DFT results

crystal & symmetry & method & result \\
\hline
triclinic C$_{6}$H$_{14}$ClEuN$_{10}$O$_{7}$ & P$\bar{1}$ & r²SCAN+rVV10 & mean Eu Bader volume 14.5 Å³; mean C Bader volume 6.0 Å³; mean O Bader volume 16.2 Å³; mean N Bader volume 13.3 Å³; mean H Bader volume 3.4 Å³; mean Cl Bader volume 32.8 Å³ \\
rhombohedral HfTa$_{2}$Nb$_{2}$ & R$\bar{3}$m & DFT (r2SCAN) & mean Hf Bader volume 16.0 Å³; mean Ta Bader volume 20.3 Å³; mean Nb Bader volume 18.6 Å³ \\
tetragonal HfTaSi & I4/mmm & DFT (r2SCAN) & mean Hf Bader volume 15.3 Å³; mean Ta Bader volume 16.2 Å³; mean Si Bader volume 21.6 Å³ \\
monoclinic C$_{16}$H$_{14}$Ag$_{4}$I$_{5}$N & Pc & r²SCAN+rVV10 & mean Ag Bader volume 22.1 Å³; mean C Bader volume 10.7 Å³; mean N Bader volume 10.7 Å³; mean H Bader volume 6.3 Å³; mean I Bader volume 44.4 Å³ \\
tetragonal Nb$_{4}$MoIr$_{5}$ & P4/mmm & DFT (r2SCAN) & mean Nb Bader volume 12.7 Å³; mean Mo Bader volume 12.7 Å³; mean Ir Bader volume 18.5 Å³ \\
C11H11BrS3Si & P-1 & r²SCAN+rVV10 & mean Si Bader volume 4.5 Å³; mean C Bader volume 12.0 Å³; mean H Bader volume 7.0 Å³; mean S Bader volume 25.7 Å³; mean Br Bader volume 34.7 Å³ \\
Na2LiTlCl6 & R3 & r²SCAN+rVV10 & mean Na Bader volume 9.0 Å³; mean Li Bader volume 3.8 Å³; mean Tl Bader volume 17.6 Å³; mean Cl Bader volume 33.6 Å³ \\
orthorhombic SrAl$_{4}$Se$_{7}$ & Pmn2$_{1}$ & r²SCAN+rVV10 & mean Sr Bader volume 23.6 Å³; mean Al Bader volume 6.1 Å³; mean Se Bader volume 38.0 Å³ \\
monoclinic Tl$_{3}$IrF$_{7}$ & Cm & r²SCAN+rVV10 & mean Tl Bader volume 29.4 Å³; mean Ir Bader volume 12.3 Å³; mean F Bader volume 14.8 Å³ \\
alpha-Bi$_{2}$O$_{3}$ & - & DFT (r2SCAN) & mean Bi Bader volume 19.6 Å³; mean O Bader volume 14.8 Å³ \\
orthorhombic BaNiIn$_{4}$ & Cmcm & DFT (r2SCAN) & mean Ba Bader volume 26.5 Å³; mean Ni Bader volume 17.4 Å³; mean In Bader volume 26.4 Å³ \\
BaMn2F6 & P-31m & r²SCAN+U & mean Ba Bader volume 26.5 Å³; mean Mn Bader volume 10.0 Å³; mean F Bader volume 16.9 Å³ \\